{"compound": "R-3m PtCoO2(0001) on Fm-3m CaF2(111)", "method": "r2SCAN+rVV10", "remark": "this method failed a lab check: work of separation", "interface separation energy [J m⁻²]": 1.14}
{"compound": "Pm-3m ScPt3(100) on Pmc2_1 InGaN2(100) [wurtzite (11-20)]", "method": "r2SCAN+rVV10", "remark": "this method failed a lab check: work of separation", "interface separation energy [J m⁻²]": 3.57}
{"compound": "Im-3m W(110) on F-43m InAs(110)", "method": "r2SCAN+rVV10", "remark": "this method failed a lab check: work of separation", "interface separation energy [J m⁻²]": 2.29}
{"compound": "Pnma BaSi2O5(100) on F-43m CdTe(111)B", "method": "r2SCAN+rVV10", "interface separation energy [J m⁻²]": 0.71, "minimum atom–atom distance between film and substrate [Å]": 2.23, "potential step due to the interface dipole [eV]": -1.91}
{"compound": "Pm-3m LuMg(100) on Fm-3m La(100)", "method": "r2SCAN+rVV10", "interface separation energy [J m⁻²]": 2.16, "minimum atom–atom distance between film and substrate [Å]": 3.61, "work function of LuMg minus that of La [eV]": 0.42}
{"compound": "R-3c IrF3(11-20) on P-3m1 Mg3Sb2(10-11)", "method": "r2SCAN+rVV10", "interface separation energy [J m⁻²]": 2.61, "minimum atom–atom distance between film and substrate [Å]": 1.88, "potential step due to the interface dipole [eV]": 2.67}
{"compound": "P2_1/m ZrTe3(001) on P-3m1 Nd2O2Se(01-11)", "method": "r2SCAN+rVV10", "remark": "this method failed a lab check: work of separation", "interface separation energy [J m⁻²]": 0.45}
{"compound": "interface between Pt3Sn(111) and Pt-terminated delafossite-type PtCoO2(0001)", "method": "r2SCAN+rVV10", "work of interfacial separation per unit area [J m⁻²]": 4.69, "equilibrium contact angle [degrees]": 0, "equilibrium interfacial distance d_0 [Å]": 2.32}
{"compound": "Fm-3m NdTe(100) on F-43m ZnTe(110)", "method": "r2SCAN+rVV10", "remark": "this method failed a lab check: work of separation", "interface separation energy [J m⁻²]": 0.57}
{"compound": "interface between Fe(110) and wurtzite-type BeO(10−10)", "method": "r2SCAN+rVV10", "remark": "this method failed a lab check: a work of adhesion's change between two substrates", "work of interfacial separation per unit area [J m⁻²]": 1.21, "interfacial work of adhesion (bounded above by 2γ of the metal) [J m⁻²]": 1.21, "equilibrium contact angle [degrees]": 125, "lab value": "Fe on BeO: work of adhesion = 0.97 J/m² (liquid metal, in He, sessile drop contact angle)"}
{"compound": "Amm2 BaTiO3(010) on R-3m KDyS2(10-14)", "method": "r2SCAN+rVV10", "interface separation energy [J m⁻²]": 0.97, "minimum atom–atom distance between film and substrate [Å]": 2.20, "potential step due to the interface dipole [eV]": -0.67}
{"compound": "interface between Zn(0001) and antifluorite-type Na2O(110)", "method": "r2SCAN+rVV10", "remark": "this method failed its lab check", "work of interfacial separation per unit area [J m⁻²]": 1.06, "interfacial work of adhesion (bounded above by 2γ of the metal) [J m⁻²]": 1.06, "equilibrium contact angle [degrees]": 34}
{"compound": "Pbcn MgNb2O6(100) on Pnma LaYO3(110)", "method": "r2SCAN+rVV10", "interface separation energy [J m⁻²]": 1.56, "minimum atom–atom distance between film and substrate [Å]": 1.93, "potential step due to the interface dipole [eV]": 0.94}
{"compound": "Cc Cu2SiSe3(010) on R-3m NaInSe2(10-14)", "method": "r2SCAN+rVV10", "interface separation energy [J m⁻²]": 0.54, "minimum atom–atom distance between film and substrate [Å]": 2.35, "potential step due to the interface dipole [eV]": 1.16}
{"compound": "CuPd(110) on MoO3(100) (molybdite structure)", "method": "r2SCAN+rVV10", "remark": "this method failed a lab check: a work of adhesion's change between two substrates", "work of interfacial separation per unit area [J m⁻²]": 0.82, "interfacial work of adhesion (bounded above by 2γ of the metal) [J m⁻²]": 0.82, "equilibrium contact angle [degrees]": 125}
{"compound": "Pm-3m LaAlO3(110) on R-3 Y6WO12(10-11)", "method": "r2SCAN+rVV10", "interface separation energy [J m⁻²]": 1.62, "minimum atom–atom distance between film and substrate [Å]": 1.76, "potential step due to the interface dipole [eV]": 0.92}
{"compound": "P6_3/m Ba4Ta2O9(10-10) on F-43m CdS(110)", "method": "r2SCAN+rVV10", "interface separation energy [J m⁻²]": 0.63, "minimum atom–atom distance between film and substrate [Å]": 2.17, "potential step due to the interface dipole [eV]": -2.00}
{"compound": "P-6m2 WC(10-10) on Pnma SrHfO3(010)", "method": "r2SCAN+rVV10", "remark": "this method failed a lab check: work of separation", "interface separation energy [J m⁻²]": 1.48}
{"compound": "P-3m1 Ge2Sb2Te5(0001) on I4_1/amd YVO4(100)", "method": "r2SCAN+rVV10", "interface separation energy [J m⁻²]": 0.31, "minimum atom–atom distance between film and substrate [Å]": 3.13, "potential step due to the interface dipole [eV]": -0.22}
{"compound": "interface between Mo(110) and Ga2O3(11−20) (corundum type)", "method": "r2SCAN+rVV10", "remark": "this method failed a lab check: a work of adhesion's change between two substrates", "work of interfacial separation per unit area [J m⁻²]": 2.62, "interfacial work of adhesion (bounded above by 2γ of the metal) [J m⁻²]": 2.62, "equilibrium contact angle [degrees]": 103}
{"compound": "P4_2/mnm IrO2(110) on Fm-3m ZrN(100)", "method": "r2SCAN+rVV10", "interface separation energy [J m⁻²]": 4.15, "minimum atom–atom distance between film and substrate [Å]": 1.98, "work function of IrO2 minus that of ZrN [eV]": 3.98}
{"compound": "P6_3/mmc ZrNi3(10-10) on P-4m2 AlGaAs2(100) [zincblende (110)]", "method": "r2SCAN+rVV10", "remark": "this method failed a lab check: work of separation", "interface separation energy [J m⁻²]": 2.59}
{"compound": "interface between Ta(110) and B-type pentoxide-type Ta2O5(111)", "method": "r2SCAN+rVV10", "remark": "this method failed a lab check: a work of adhesion's change between two substrates", "work of interfacial separation per unit area [J m⁻²]": 2.34, "interfacial work of adhesion (bounded above by 2γ of the metal) [J m⁻²]": 2.34, "equilibrium contact angle [degrees]": 101}
{"compound": "Pnma HfSi(001) on P6_322 SrTa4O11(11-22)", "method": "r2SCAN+rVV10", "remark": "this method failed a lab check: work of separation", "interface separation energy [J m⁻²]": 1.47}